Calculated properties

BaMgSe2 (P63/mmc); SCAN; mean electron mass 0.65 electron masses
Gd3CuO6 (gadolinium copper oxide) (P-1, No. 2); GGA-PBEsol; mean electron mass 2.46 electron masses
LiN3 (lithium nitride) (I4/mcm, No. 140); optPBE-vdW; mean electron mass 1.07 electron masses
Rb2HfF4Cl2 (C2/m, No. 12); TM; mean electron mass 3.51 electron masses
NaRhSe2 (sodium rhodium selenide) (P-3m1, No. 164); EV93; mean electron mass 0.33 electron masses
LaLuCu2O2S2 (P4mm, No. 99); PBEsol+U; mean electron mass 0.30 electron masses
Ge2SnS2Se4 (P3m1, No. 156); HSE06+D3(BJ); mean electron mass 0.34 electron masses
Pb2HgZnS4 (lead mercury zinc sulfide) (P3m1, No. 156); HISS; mean electron mass 1.01 electron masses
Ag2SnSTe2 (Cmc21); HISS; mean electron mass 0.13 electron masses
LaAuSe2 (lanthanum gold selenide) (Pnnm, No. 58); r²SCAN; mean electron mass 0.41 electron masses
Cs2HgTe2 (cesium mercury telluride) (I4/mmm, No. 139); PBEsol+D3(BJ); mean electron mass 0.37 electron masses
BiSb3P4Se4 (P1, No. 1); rVV10; mean electron mass 0.20 electron masses